Fe$_3$O$_4$ (R$\bar{3}$m); r2SCAN+U+rVV10; E$_f$ -1.56 eV per atom [measured: Fe3O4 (cubic, Fd-3m): formation enthalpy -1118 kJ/mol]
Mg10Ni5Sc4O21 (C2/m); r2SCAN+U; total magnetic moment per atom 0.00 μB/atom